r2SCAN-D4//PBE0-D3(BJ) gives the gas-phase reaction ScCp2(OtBu) → ScCp2 + OtBu (remark: not checked against measurements) a bond strength as the dissociation enthalpy at T = 298 K of 433.0 kJ/mol.
ωB97M-V/SMD//B3LYP-D4 gives the aqueous cleavage of the Si-Si bond of SiH(SiH3)2-SiH3 (a cluster model of silicon) by HF with acetic acid (3 further explicit waters, etchant at 1 mol/L, its parts already together, associative path) (remark: this method missed its lab check) a reactant complex (RC) electronic energy relative to infinitely separated reactants of -26.3 kJ/mol, an electronic energy of the first transition state (Si–F bond formation with 3 hydrogen transfers) with respect to the isolated reactants of 38.2 kJ/mol, an adduct-intermediate electronic energy measured from the reactants at infinite separation of 25.7 kJ/mol, an electronic energy of the second transition state relative to the separated reactants (Si-Si breaks and H transfer) of 75.7 kJ/mol and an electronic energy change from the isolated reactants to the product complex of -94.0 kJ/mol.
r2SCAN-D4//ωB97X-D3(BJ) predicts that dissociative electron capture by gaseous CoF<sub>2</sub> to give CoF + F⁻ (remark: not checked against measurements; a ground state's spin is unsure) has a thermochemical reaction threshold ΔE(0 K) of 2.03 eV.
r2SCAN+rVV10 on rev-vdW-DF2 geometries predicts that an ordered monolayer of the thiol C4H10S (R-SH → RS* + ½ H2, R = butyl) on pristine (111) facet of Ni (molecular coverage 5.5 nm⁻², 2 per periodic cell) (remark: not checked against measurements; uncertain by about 0.2 μB) has a FM slab spin moment difference, coated minus uncoated of -0.3 μB per molecule.
rev-vdW-DF2 gives an antiparallel bilayer of PtSe2 sliding from AbC AcB to AbC BaC stacking (sites lettered from the bottom, anions in capitals) (remark: not checked against measurements; sensitive to the choice of valence shells) a shear domain wall energy (Frenkel-Kontorova model) of 0.922 eV/nm, a tensile domain wall energy (Frenkel-Kontorova model) of 1.535 eV/nm and a width of a tensile domain wall in the Frenkel–Kontorova model of 4.49 nm.
DFT-PBEsol gives a 6-atom Cu cluster on bare AlN(10-10) (unreacted with the surface) (remark: the same calculation in r2SCAN+rVV10 missed its lab check; the flat form isn't level) an energy of the heaped or upright form less the flat-lying form of 0.22 eV.
DD-PBE0 on HSE06 geometries predicts that an interstitial N atom in baddeleyite-type HfO<sub>2</sub> (charge +2, spin 1/2, about C1 symmetry, nucleus: Hf with 7 O at 2.03 to 2.43 Å, 3.28 Å from the atom with the most spin) has a ∫(ρ↑ − ρ↓) dV over the atom's Voronoi cell of 0.007 electrons.
optB88-vdW//rev-vdW-DF2 predicts that the reaction cod* → cyclo[CCH2CH2CHCHCH2CH2CH]* + H* on Si-terminated IrSi(011) (axes b < a < c) (cod: 1,5-cyclooctadiene) (remark: the same calculation in rev-vdW-DF2 missed its lab check) has a forward activation barrier from the adsorbed reactant of 1.04 eV and an apparent activation energy relative to the gas-phase reactant of -0.63 eV.
LAK ΔSCF on r2SCAN geometries predicts that an O atom (neighbours Ga at 1.82 Å (which has 4 O), In at 2.02 Å (5 O), Zn at 2.05 Å (4 O); 2.55 Å from the defect) at interstitial H (charge -1; as H on metal; nearest metals Zn at 1.7 Å, In at 2.0 Å, Zn at 2.1 Å, Ga at 2.7 Å and Ga at 3.4 Å) in melt-quenched amorphous InGaZnO<sub>4</sub> (quench rate 270 K/ps) (remark: not checked against measurements; a learned potential made the glass; usually not the lowest form at this charge; without the cell's charged background, about 0.2 eV higher per unit of positive charge) has an O 1s core-level shift (CLS) from the mean O binding energy in the pristine film of -0.08 eV.
optB88-vdW//rev-vdW-DF2 gives CH<sub>3</sub>C(O)CHC(CH<sub>2</sub>)O* + O* -> CH<sub>2</sub>C(O)CHC(CH<sub>2</sub>)O* + OH* on Ru (10-15) (remark: not checked against measurements) a reaction energy at infinite separation of the adsorbed species of -0.23 eV.
DFT-HSE06 predicts that interstitial H in amorphous In-Ga-Zn oxide (In:Ga:Zn = 2:1:2) (mean over 5 sites with 2 Zn around the site) (remark: a learned potential made the glass; probably too shallow; leaves out levels buried in the valence band) has an occupied Kohn-Sham level of H relative to the CBM, charge state -1 of -1.61 eV.
r2SCAN+rVV10 gives a surface Ti atom (bonded to 5 N, and to F of the adsorbate; 0.1 Å above the adsorbate-free surface's top heavy atom) beside adsorbed atomic F on bare TiN(100) (coverage 0.86 per nm²) a distance from Ti to its nearest bonded N neighbour of 2.13 angstrom, a max. Ti-N bond distance of 2.26 angstrom and a substrate–adsorbate bond distance d(Ti–F) of 1.82 angstrom.
HSE06 on r2SCAN geometries predicts that a Zn atom (bonded to 4 O at 1.97 to 2.00 Å) (the higher in coupling of 2 such) in amorphous ternary oxide containing indium and zinc in a mole ratio of 1 to 3 (pristine, quenched model 1) (remark: such values missed their lab check; a learned potential made the glass) has a zinc-67 quadrupolar coupling C_Q of 13.2 MHz.
harmonic transition-state theory on optB88-vdW//rev-vdW-DF2 predicts that decomposition of adsorbed Al(CH<sub>3</sub>)<sub>3</sub> to adsorbed Al(CH<sub>3</sub>)<sub>2</sub> and adsorbed CH<sub>3</sub> on Al/Ir-terminated IrAl(110) (remark: the same calculation in rev-vdW-DF2 missed its lab check on barriers; the path may not begin at the reactant's pose; no saddle was found on the path) has a log10(k<sub>rev</sub>/s⁻¹) at 300 °C, per site at unit coverages of 11.8 and a log10 of the reactive sticking probability at 300 °C of 0.0.
DFT-HSE06 predicts that Cu on Si's site in alpha-quartz SiO2 in P3221 (net spin 2 μB at charge -1 and 1 μB at charge -2) (remark: from an extrapolated curve; such barriers missed their lab check, and real ones can be far lower) has a ΔE<sub>b</sub> for electron capture, q = -1 (classical, from potential energy curves along the configuration coordinate) of 1.44 eV.
DFT-PBEsol predicts that interstitial O at the asymmetric 52.2° grain boundary (3 -4 0)/(2 -11 10) (Σ75) in CsCl-type NiAl (site ranked 2 of 141 from the most stable by a learned potential, 0.81 solute atoms per nm²) (remark: not checked against measurements; may depend on the cell's size) has a ΔE<sub>seg</sub> relative to the lowest-energy bulk site in NiAl (negative values favor segregation) of -1.79 eV.
r2SCAN+rVV10//rev-vdW-DF2 gives the reaction cyclo[C(CCH2)CCHCHCH]* → cyclo[CCCHCHCH]* + CH2C* on Si-terminated NiSi2(111) (remark: the same calculation in rev-vdW-DF2 missed its lab check) a forward activation barrier from the adsorbed reactant of 1.68 eV.
DFT-r2SCAN gives Co diffusion via vacancies in HfN in No. 225 (substituting for N, as a complex with a vacant N site) (remark: not checked against measurements; activation energies built on it missed their lab check) a migration energy for three-dimensional diffusion of 3.00 eV and a highest transition-state energy among the impurity hops, referenced to the ground-state impurity–vacancy complex of 3.00 eV.
DFT-PBEsol gives rutile GeO<sub>2</sub> a Ge–O distance to the 4 nearest O neighbors of 1.90 angstrom, a spring constant along the Ge–O axis for each of the 4 nearest O atoms of 8.0 eV/Å², a d(Ge–O) for the 5th–6th nearest O atoms of 1.93 angstrom and a Ge–O stretching force constant for the 5th to 6th nearest O atoms of 5.4 eV/Å².
r2SCAN+rVV10 gives the reaction Si-O + HBr → Si-Br + H-O of one molecule with one Si-O bond in organosilicate glass (SiCOH) with CH2 as a quarter of its bridges (modelled as Si32C16O48H32) (at one 1.6 Å bond picked as typical, with the attacked Si bonded to 4 O, and the leaving O to 2 Si at an angle of 158° to the bond) (remark: this method missed its lab check on reaction energies; the glass is a bond-switching model; the attacked bond doesn't fully break) a reaction Gibbs energy at 25 °C and 1 bar partial pressure of each gas of 1.76 eV, a reaction Gibbs energy at 400 °C and 1 bar partial pressure of each gas of 2.34 eV and a reaction Gibbs energy at 900 °C and 1 bar partial pressure of each gas of 3.07 eV.
r2SCAN with HSE06 band edges predicts that C on the Ce site in ceria (CeO<sub>2</sub>) has a zero-phonon line for electron capture in charge state +1 of 2.78 eV, a relaxation energy for electron capture in charge state +1 of 0.84 eV, an average phonon energy for electron capture in charge state +1 of 40 meV, a Huang–Rhys factor S (lower bound, electron capture, q = +1) of 21.1, a classical activation energy for non-radiative electron capture by a centre of charge +1 of 1.12 eV and an emission FWHM at 300 K for electron capture in charge state +1 of 0.54 eV.
r2SCAN-D4//ωB97X-D3(BJ) predicts that gas-phase dissociative attachment (e + Ga(NCO)<sub>2</sub> → NCO⁻ + Ga(NCO)) (remark: not checked against measurements) has a thermochemical reaction threshold ΔE(0 K) of -1.18 eV.
LC-ωPBE-D3(BJ)/SMD//B3LYP-D4 gives Ge–H cleavage of GeH(GeH<sub>3</sub>)F-H by OH⁻ (germanium cluster model, aqueous) (1 M etchant, 3 more waters treated explicitly, associative channel) (remark: this method missed its lab check; in ωB97M-V/SMD it lies below a neighboring minimum, so is no barrier from that side) a free energy of the H-transfer transition state TS3 relative to the isolated reactants at 25 °C of 98.2 kJ/mol.
DFT-PBEsol gives a periodic stack of TiO<sub>2</sub> and GeO<sub>2</sub> (110) layers sharing one rutile lattice (2 and 2 cation planes in turn, stress-free, space group Pmma, the ideal rutile cell's axes a ≤ b, single domain at 0 K and fixed strain) (remark: the same calculation in r2SCAN+rVV10 missed its lab check; the soft mode is very sensitive to the pseudopotentials; undoped rutile TiO2 comes out much too soft) a finite-field dielectric constant along the stacking direction between ±1 MV/cm of 29.9, an induced dipole moment per unit volume perpendicular to the layers at 1 MV/cm of 2.56 μC/cm² and a volumetric energy density on charging to 1 MV cm⁻¹ perpendicular to the layer planes of 1.28 J/cm³.
rev-vdW-DF2 predicts that the dissociation of adsorbed SiICH<sub>3</sub> into adsorbed CH<sub>3</sub> and SiI on the Si-terminated Mo<sub>3</sub>Si(110) surface has a breaking C-Si bond distance at the TS of 2.34 angstrom, a magnitude of the imaginary vibrational wavenumber at the saddle point, slab kept rigid of 228 cm^-1, a total net Bader charge of the adsorbed species in the TS geometry of -0.47 e and a zero-point vibrational energy correction to the forward reaction barrier of -0.04 eV.
RPBE on r2SCAN+rVV10 geometries gives a shorted capacitor of polar (Pca21) Hf0.5Zr0.5O2 (111) between Ru(0001) electrodes (6 cation planes thick, ordered alloy, hcp Ru strained to fit the film, abrupt single-domain model, polarization counted from cubic fluorite, with 1/2 O removed for each outermost cation at its top interface, at the bottom electrode) (remark: the same calculation in r2SCAN+rVV10 missed its lab check; includes any change in the interface's bonding) a Δφ<sub>Bn</sub> on switching P from pointing toward the electrode to pointing away from it of -0.22 eV.
PBE0-D3(BJ)//ωB97X-D3(BJ) gives gaseous Ru(C2H4)(CO)⁺ (doublet, cation of: carbonyl(ethylene)ruthenium) an electronic energy of the S = 3/2 state relative to the S = 1/2 state of 0.34 eV.
harmonic transition-state theory on RPBE//rev-vdW-DF2 gives the reaction Ta(NH)I4* + H* → Ta(NH)I3* + HI* on N-terminated ε-TaN(10-11) (remark: a much lower path may exist; a reactant or product has no intact minimum) a log10(k<sub>f</sub>/s⁻¹) at 200 °C, per site at unit coverages of -15.9, a log10(k<sub>f</sub>/s⁻¹) at 300 °C, per site at unit coverages of -10.7 and a log10(k<sub>f</sub>/s⁻¹) at 400 °C, per site at unit coverages of -7.0.
PBE0-D3(BJ)/SMD//B3LYP-D4 with no outer waters gives the aqueous conversion of [Cu(HSO4)(H2O)3] (distorted seesaw, singlet, ligand bound by 1 sulfuryl O, protonated at sulfuryl O) to [Cu(HSO4)(H2O)2] (T-shaped, singlet, ligand bound by 1 sulfuryl O, protonated at sulfuryl O) (balanced by liquid water; ligand, in any protonation state: sulfate) (remark: not checked against measurements) a standard ΔG at 25 °C of -1.7 kJ/mol.
r2SCAN+rVV10 gives Sn-doped t-ZrO<sub>2</sub> (P42/nmc, 6.25% Sn on cation sites) (cell and ions relaxed to zero stress, single Zr<sub>30</sub>Sn<sub>2</sub>O<sub>64</sub> SQS cell) a cell volume divided by the number of cation sites of 33.70 Å3.
TASK on r2SCAN geometries predicts that the antiphase boundary on (110) in GaP in F-43m (after sliding sideways from the ideal structure, under 3% tensile strain along the plane's normal, counting the work against that constant stress, repeated every 30 Å) (remark: not checked against measurements) has a calculated narrowing of the energy gap E<sub>g</sub> of 0.510 eV, a valence band edge shift with respect to the perfect crystal of 0.373 eV and a conduction band offset relative to the perfect crystal (positive upward) of -0.137 eV.
G0W0 from r2SCAN + r2SCAN relaxation energies gives Sn on the Y site in cubic O<sub>3</sub>Y<sub>2</sub> (site 8a, first coordination shell 6 × O, average site–O distance 2.28 Å) (remark: a charge may not be stable; the carriers may be the host's own; the host's gap may be too narrow; not converged with the cell's size; not checked against measurements) an ε(2-/3-) − E<sub>v</sub> of 5.79 eV.